1. tetragonal Ga2Y2Ge2N (I4/mmm), pressure: 7.5 GPa: DFT (r2SCAN) cell length a 4.156 Å, c-axis length 14.14 Å, mass per unit volume 6.482 g cm⁻³, average nearest-neighbour interatomic distance 2.337 Å, shortest Y nearest-neighbour distance 2.280 Å, maximum first-shell Y–neighbour separation r_max 2.280 Å
2. Hf2Sn3Te10 (P-3m1), +2% biaxial strain in the (0001) plane, other dimensions held: rev-vdW-DF2 N(E) within ~0.4 eV of EF 0.456 states/eV per atom, E_strained − E_unstrained 4.771 meV atom⁻¹, average in-plane stress (tensile positive) 1.515 GPa
3. zircon-type CrLuO4, ferromagnetic configuration: optPBE-vdW net magnetic moment μ 0.2 μB per atom
4. tetragonal Fe-Co-Pd compound Fe2CoPd (I4/mmm): PET-OMat-S (machine-learned potential) G_Hill 48.54 GPa, VRH Young's modulus 130.7 GPa, C11 160.6 GPa, C12 110.8 GPa, C13 142.6 GPa, C33 218.5 GPa